First-principles data

Calculations on CsMnO$_{2}$ (Fd-3m) with DFT (PBEsol) yield a lowest zone-centre optic mode frequency (negative when imaginary) of -170.1 1/cm. With DFT (PBEsol), we obtain for Nb$_{7}$Ni (R-3m) a lowest zone-centre optic mode frequency (negative when imaginary) of 97.53 1/cm. With MACE-MPA-0 (machine-learned potential), we obtain for TiIrGe (P-6m2) a lowest zone-centre optic mode frequency (negative when imaginary) of 91.77 1/cm. With PET-OMat-S (machine-learned potential), we obtain for Ca2Ni3P (R-3m) a lowest zone-centre optic mode frequency (negative when imaginary) of 106.5 1/cm. Calculations on Ni$_{3}$O$_{8}$ (R-3) with MACE-MPA-0 (machine-learned potential) yield a lowest zone-centre optic mode frequency (negative when imaginary) of 172.6 1/cm. Calculations on Co$_{2}$Ni$_{3}$Al$_{4}$ (Pmmm) with EAM (force field) (remark: doubtful: it relaxed to a cell whose proportions differ from the given one's by over 8%) yield a lowest zone-centre optic mode frequency (negative when imaginary) of -46.15 1/cm. With PET-OMat-S (machine-learned potential), we obtain for PdNi2Sn (P4/mmm) a lowest zone-centre optic mode frequency (negative when imaginary) of 114.9 1/cm. With PET-MAD-S 1.6 (machine-learned potential), we obtain for La$_{2}$HfRh$_{4}$Si$_{3}$ (P-4m2) a lowest zone-centre optic mode frequency (negative when imaginary) of 57.39 1/cm. With DFT (r2SCAN), we obtain for UTi2 (Fd-3m) a lowest zone-centre optic mode frequency (negative when imaginary) of 61.79 1/cm. With DFT (PBEsol), we obtain for TaGe (P6$_{3}$/mmc) a lowest zone-centre optic mode frequency (negative when imaginary) of 36.61 1/cm. With DFT (PBEsol), we obtain for RhPdP (P4/nmm) a lowest zone-centre optic mode frequency (negative when imaginary) of 32.15 1/cm. Calculations on IrSbSe (P2$_{1}$/c) with PET-MAD-S 1.6 (machine-learned potential) yield a lowest zone-centre optic mode frequency (negative when imaginary) of 89.06 1/cm. With PET-MAD-S 1.6 (machine-learned potential), we obtain for LiCdAlTe3 (Cm) a lowest zone-centre optic mode frequency (negative when imaginary) of 43.21 1/cm. Calculations on MgHg2S3 (Cc) with SevenNet-0 (machine-learned potential) yield a lowest zone-centre optic mode frequency (negative when imaginary) of 24.55 1/cm. Calculations on TiNbRh$_{2}$Cu (Ama2) with MACE-MPA-0 (machine-learned potential) yield a lowest zone-centre optic mode frequency (negative when imaginary) of -40.20 1/cm. Calculations on ScLuAl2O6 (P-3m1) with SevenNet-l3i5+D3(BJ) (machine-learned potential) yield a lowest zone-centre optic mode frequency (negative when imaginary) of 104.1 1/cm. With PET-OMat-S (machine-learned potential), we obtain for Mg$_{2}$ZrGeN$_{4}$ (P2/m) a lowest zone-centre optic mode frequency (negative when imaginary) of -140.5 1/cm. With DFT (LDA), we obtain for 1T-platinum(IV) selenide (ε$_{biax}$ = +1.5% in the (0001) plane) a lowest zone-centre optic mode frequency (negative when imaginary) of 160.8 1/cm. Calculations on V$_{6}$Cr$_{5}$Al (Immm) with DFT (PBEsol) yield a lowest zone-centre optic mode frequency (negative when imaginary) of 159.9 1/cm. Calculations on La$_{4}$CoBi$_{2}$ (I4/mmm) with DFT (PBEsol) yield a lowest zone-centre optic mode frequency (negative when imaginary) of 48.66 1/cm. With DFT (PBEsol), we obtain for Pt$_{4}$In$_{3}$Sn (I4/mmm) a lowest zone-centre optic mode frequency (negative when imaginary) of 40.94 1/cm. Calculations on Ta$_{12}$Cu$_{3}$Ni (I4/mmm) with MACE-MPA-0 (machine-learned potential) yield a lowest zone-centre optic mode frequency (negative when imaginary) of -58.42 1/cm. With MACE-MPA-0 (machine-learned potential), we obtain for ordered MnS$_{0.5}$Se$_{0.5}$ (I4$_{1}$/amd) (remark: not the ground state) a lowest zone-centre optic mode frequency (negative when imaginary) of 70.66 1/cm. With SevenNet-0 (machine-learned potential), we obtain for V$_{3}$WTi$_{2}$C$_{6}$ (C2/m) a lowest zone-centre optic mode frequency (negative when imaginary) of 36.15 1/cm.